Computed values

* Ba₃FeSb₂O₆ (#164), (101̄0) surface, d_slab = 10.0 Å: DFT-HSE06 (remark: not the ground state) magnetic moment 0.33 μ_B/atom
* MgTiPt6 (P4/mmm), W substituting for Ti, 1 in 4: DFT-PBEsol energy of substitution 2.25 eV
* HfSi₂ (#15), Pd_Si (next to 4 Hf and 4 Si), 1 out of 20: SG4 energy of substitution -0.34 eV
* YSc4 (C2/m), neutral Y-on-Sc antisite, 30-atom cell, Y-rich: DFT-HSE06 (remark: doubtful: it includes the strain energy of another functional's geometry) energy of formation 0.24 eV
* Mg2Cd3SSe4 (Imm2), As substituting for Se (next to 1 Cd and 3 Mg), 1 in 12: DFT-r2SCAN cell parameter a 4.282 angstrom, cell parameter along the b axis 21.35 angstrom, c-axis length 5.939 angstrom, avg. dopant–NN distance (4 neighbors) 2.627 angstrom, volumetric strain based on volume per atom 0.261 %
* CoRu₅Ni₂Cu₆ (#38): SevenNet-0 (machine-learned potential) largest normal-mode wavenumber at the simulation cell's Brillouin-zone center 234.4 cm⁻¹, ΔE_mix vs. I4mm Co₃NiCu₃ and I4mm Ru₃NiCu₃ 12.35 meV atom⁻¹
* Ti₄CoBi₂ (#140), (101) surface, d_slab = 8.7 Å: DFT-HSE06 DOS within ~0.2 eV of EF 0.523 states/eV per atom
* Ba₆HfO₈ (#225), neutral V_O (5-fold site), supercell of 30 atoms: DFT-HSE06 computed largest energy gap near the Fermi level 2.770 eV, computed E_gap (HOMO-LUMO) 0.348 eV
* BaPtPdIn₂ (#129), (100) surface, d_slab = 7.1 Å: DFT-r2SCAN computed band gap 0.00 eV
* Ca₃Co₄Ga₂ (#12): DFT-r2SCAN cell parameter a 10.46 angstrom, cell parameter along the b axis 4.180 angstrom, c-axis length 8.141 angstrom, theoretical density 4.841 g cm⁻³, average nearest-neighbor distance 2.579 angstrom, ∠(a, c) of the conventional cell 107.2 degrees
* Rb3Li2I5 (Immm), Se substituting for I (4-fold site), 1 in 25: DFT-PBEsol net spin magnetization integrated over the cell 1 μ_B, max. atomic spin moment ms 0.419 μ_B
* SrCu (#194), Pt_Cu (site 2 of 2), 1 out of 16: DFT-r2SCAN cell parameter a 4.286 angstrom, c-axis length 15.78 angstrom, avg. dopant–NN distance (3 neighbors) 2.531 angstrom, volumetric strain based on volume per atom 0.601 %
* SrCa2NSb (P4/mmm): DFT-r2SCAN C44 43.48 GPa, νH 0.172, longitudinal wave speed cL in a polycrystal 5.462 km s⁻¹, speed of sound (shear waves, polycrystal) 3.439 km s⁻¹, ΘD (elastic) 387.8 K
* CaLa2Te3 (P-3m1), (10-10) surface, 3.9 Å film: DFT (LDA) DOS within ~0.2 eV of EF 1.159 states/eV per atom
* YScZnIn (F-43m), (110) surface, 10.0 Å film: HSE12s electron work function 3.87 eV
* Hf₄SSe₅Te₂ (#156), neutral V_Hf (site 2 of 4), supercell of 36 atoms: r²SCAN+D3(BJ) DOS within ~0.4 eV of EF 0.115 states/eV per atom